Relaxed structures from a DFT study of Ru(EtCp)2 adsorbed on bare Ru(0001)

They can include metastable forms and reference structures, such as a clean host or a free molecule. Learned potentials proposed many of the starting structures, and made any amorphous part.

A slab (C14H18Ru65), relaxed in r2SCAN+rVV10 with the first 32 atoms held:
97
Lattice="10.788 0 0 -5.394 9.3427 0 0 0 30" pbc="T T F"
Ru 0 1.557 5
Ru 2.697 1.557 5
Ru 5.394 1.557 5
Ru 8.091 1.557 5
Ru -1.349 3.893 5
Ru 1.349 3.893 5
Ru 4.045 3.893 5
Ru 6.743 3.893 5
Ru -2.697 6.229 5
Ru 0 6.229 5
Ru 2.697 6.229 5
Ru 5.394 6.229 5
Ru -4.045 8.564 5
Ru -1.349 8.564 5
Ru 1.349 8.564 5
Ru 4.045 8.564 5
Ru 1.349 0.779 7.126
Ru 4.045 0.779 7.126
Ru 6.743 0.779 7.126
Ru 9.44 0.779 7.126
Ru 0 3.114 7.126
Ru 2.697 3.114 7.126
Ru 5.394 3.114 7.126
Ru 8.091 3.114 7.126
Ru -1.349 5.45 7.126
Ru 1.349 5.45 7.126
Ru 4.045 5.45 7.126
Ru 6.743 5.45 7.126
Ru -2.697 7.786 7.126
Ru 0 7.786 7.126
Ru 2.697 7.786 7.126
Ru 5.394 7.786 7.126
Ru 5.4 1.562 9.229
Ru 8.103 1.554 9.242
Ru 4.053 3.892 9.236
Ru 6.754 3.895 9.233
Ru -2.686 6.227 9.249
Ru 0.005 6.22 9.236
Ru 2.698 6.224 9.238
Ru 5.399 6.229 9.233
Ru 1.361 8.555 9.223
Ru 0.008 1.554 9.265
Ru 2.701 1.551 9.252
Ru -1.34 3.89 9.258
Ru 1.347 3.89 9.264
Ru -4.035 8.56 9.254
Ru -1.338 8.563 9.26
Ru 4.049 8.56 9.253
Ru 1.338 0.774 11.299
Ru 4.027 0.807 11.337
Ru 6.717 0.819 11.321
Ru 9.486 0.788 11.301
Ru -0.003 3.106 11.297
Ru 2.688 3.128 11.295
Ru 8.094 3.123 11.308
Ru 5.404 3.156 11.288
Ru -1.371 5.439 11.288
Ru 1.363 5.433 11.293
Ru 4.064 5.439 11.279
Ru 6.746 5.462 11.29
Ru -2.716 7.777 11.297
Ru -0.005 7.772 11.326
Ru 5.437 7.771 11.29
Ru 2.74 7.766 11.363
H 4.105 1.054 13.133
C 2.437 8.899 13.339
C 1.021 9.308 13.271
Ru 5.613 1.83 13.492
C 0.257 8.065 13.483
H 8.635 0.243 13.604
C 2.506 7.48 13.59
C 1.163 6.986 13.727
H 0.024 5.172 13.809
H -0.748 8.064 13.888
H 2.458 4.476 13.975
H 3.376 6.965 13.976
H 5.07 4.703 14.208
H 7.626 3.882 14.352
C 0.747 5.724 14.428
C 6.766 3.339 14.717
C 5.409 3.779 14.652
C 1.875 4.796 14.846
H 3.293 0.007 15.204
C 4.592 2.773 15.233
H 3.518 2.801 15.307
H 1.465 3.9 15.315
H 0.177 6.036 15.314
C 6.774 2.067 15.353
H 7.652 1.47 15.555
H 2.552 5.275 15.558
C 5.429 1.703 15.694
H 0.25 8.992 16.157
C 3.537 0.119 16.263
C 5.004 0.486 16.454
H 2.88 0.889 16.673
H -2.09 8.526 16.772
H 5.201 0.655 17.52

A slab (C14H18Ru65), relaxed in rev-vdW-DF2 with the first 32 atoms held:
97
Lattice="10.8452 0 0 -5.4226 9.3922 0 0 0 30.159" pbc="T T F"
Ru 0 1.565 5.027
Ru 2.711 1.565 5.027
Ru 5.423 1.565 5.027
Ru 8.134 1.565 5.027
Ru -1.356 3.914 5.027
Ru 1.356 3.914 5.027
Ru 4.066 3.914 5.027
Ru 6.779 3.914 5.027
Ru -2.711 6.262 5.027
Ru 0 6.262 5.027
Ru 2.711 6.262 5.027
Ru 5.423 6.262 5.027
Ru -4.066 8.609 5.027
Ru -1.356 8.609 5.027
Ru 1.356 8.609 5.027
Ru 4.066 8.609 5.027
Ru 1.356 0.783 7.164
Ru 4.066 0.783 7.164
Ru 6.779 0.783 7.164
Ru 9.49 0.783 7.164
Ru 0 3.131 7.164
Ru 2.711 3.131 7.164
Ru 5.423 3.131 7.164
Ru 8.134 3.131 7.164
Ru -1.356 5.479 7.164
Ru 1.356 5.479 7.164
Ru 4.066 5.479 7.164
Ru 6.779 5.479 7.164
Ru -2.711 7.827 7.164
Ru 0 7.827 7.164
Ru 2.711 7.827 7.164
Ru 5.423 7.827 7.164
Ru 0.007 1.564 9.31
Ru 2.713 1.564 9.299
Ru 5.428 1.572 9.276
Ru 8.144 1.563 9.29
Ru -1.35 3.911 9.305
Ru 1.355 3.916 9.316
Ru 4.073 3.915 9.283
Ru 6.787 3.915 9.286
Ru -2.702 6.261 9.297
Ru 0.004 6.251 9.283
Ru 2.714 6.256 9.282
Ru 5.426 6.264 9.282
Ru -4.058 8.606 9.3
Ru -1.349 8.611 9.306
Ru 1.369 8.599 9.269
Ru 4.071 8.607 9.298
Ru 4.086 5.468 11.34
Ru 1.345 0.78 11.358
Ru 4.052 0.819 11.395
Ru 6.752 0.819 11.372
Ru 9.537 0.793 11.355
Ru -0.004 3.127 11.359
Ru 8.133 3.13 11.371
Ru 2.701 3.151 11.358
Ru 5.435 3.169 11.358
Ru -1.38 5.464 11.35
Ru 1.371 5.48 11.369
Ru 6.78 5.494 11.353
Ru -2.737 7.821 11.357
Ru -0.015 7.815 11.377
Ru 2.751 7.822 11.43
Ru 5.458 7.814 11.353
H 4.151 1.078 13.195
C 1.016 9.273 13.315
C 2.41 8.781 13.431
C 0.174 8.076 13.52
Ru 5.698 1.791 13.559
C 2.39 7.351 13.648
H 8.663 0.03 13.744
C 1.008 6.924 13.753
H -0.835 8.138 13.933
H 1.966 4.237 13.995
H -0.357 5.284 14.019
H 3.225 6.773 14.043
H 5.703 4.718 14.225
C 0.499 5.745 14.548
H 8.013 3.374 14.666
C 5.79 3.743 14.699
H 2.975 0.237 14.941
C 7.013 3.03 14.925
C 1.526 4.68 14.906
H 3.66 3.205 15.139
C 4.712 2.942 15.18
H 1.054 3.867 15.478
H 2.341 5.099 15.517
H 0.071 6.166 15.481
C 6.675 1.794 15.555
C 5.252 1.72 15.731
H 7.382 1.019 15.848
C 3.047 0.467 16.014
H 2.463 1.383 16.195
H -0.374 9.08 16.324
C 4.502 0.638 16.451
H -2.855 9.045 16.576
H 4.532 0.861 17.535

A slab (C14H18Ru65), relaxed in vdW-DF2 with the first 32 atoms held:
97
Lattice="11.1785 0 0 -5.5893 9.6809 0 0 0 31.086" pbc="T T F"
Ru 0 1.613 5.181
Ru 2.795 1.613 5.181
Ru 5.589 1.613 5.181
Ru 8.384 1.613 5.181
Ru -1.398 4.034 5.181
Ru 1.398 4.034 5.181
Ru 4.191 4.034 5.181
Ru 6.987 4.034 5.181
Ru -2.795 6.455 5.181
Ru 0 6.455 5.181
Ru 2.795 6.455 5.181
Ru 5.589 6.455 5.181
Ru -4.191 8.874 5.181
Ru -1.398 8.874 5.181
Ru 1.398 8.874 5.181
Ru 4.191 8.874 5.181
Ru 1.398 0.807 7.384
Ru 4.191 0.807 7.384
Ru 6.987 0.807 7.384
Ru 9.782 0.807 7.384
Ru 0 3.227 7.384
Ru 2.795 3.227 7.384
Ru 5.589 3.227 7.384
Ru 8.384 3.227 7.384
Ru -1.398 5.647 7.384
Ru 1.398 5.647 7.384
Ru 4.191 5.647 7.384
Ru 6.987 5.647 7.384
Ru -2.795 8.068 7.384
Ru 0 8.068 7.384
Ru 2.795 8.068 7.384
Ru 5.589 8.068 7.384
Ru 0.008 1.611 9.589
Ru 2.794 1.61 9.578
Ru 5.596 1.62 9.563
Ru 8.389 1.611 9.579
Ru -1.39 4.033 9.589
Ru 1.397 4.034 9.595
Ru 4.2 4.035 9.566
Ru 6.996 4.036 9.568
Ru 0.001 6.449 9.57
Ru -2.785 6.454 9.579
Ru 2.801 6.455 9.575
Ru 5.592 6.454 9.567
Ru -4.183 8.872 9.582
Ru -1.389 8.876 9.599
Ru 1.413 8.86 9.564
Ru 4.184 8.864 9.598
Ru 1.384 0.801 11.7
Ru 6.959 0.849 11.739
Ru 9.84 0.827 11.692
Ru 4.171 0.853 11.741
Ru 0.001 3.225 11.701
Ru 2.781 3.248 11.695
Ru 8.394 3.229 11.711
Ru 5.611 3.264 11.712
Ru -1.412 5.636 11.695
Ru 1.41 5.621 11.686
Ru 4.214 5.637 11.687
Ru 6.989 5.665 11.698
Ru -2.823 8.057 11.701
Ru -0.019 8.051 11.732
Ru 5.626 8.053 11.7
Ru 2.846 8.047 11.801
H 4.349 1.138 13.557
C 1.094 9.63 13.763
Ru 5.885 1.891 13.982
C 0.252 8.436 14.015
C 2.474 9.153 13.955
H 8.906 0.125 14.141
C 2.45 7.763 14.314
H -0.782 8.509 14.325
C 1.084 7.346 14.43
H 2.041 4.631 14.612
H -0.266 5.685 14.581
H 6.345 4.806 14.713
H 3.303 7.199 14.66
H 2.839 0.69 15.249
C 6.208 3.851 15.195
C 0.553 6.13 15.159
H 8.312 3.089 15.414
H 3.991 3.728 15.445
C 1.585 5.046 15.514
C 7.254 2.939 15.564
C 4.958 3.277 15.585
H 1.1 4.226 16.049
H 0.088 6.497 16.086
C 6.635 1.816 16.198
C 5.216 2.003 16.22
H 2.378 5.444 16.153
C 2.809 1.06 16.276
H 2.358 2.055 16.257
H 7.15 0.946 16.578
H 4.634 0.078 16.927
H 2.154 0.409 16.859
C 4.22 1.092 16.902
H 4.133 1.411 17.949
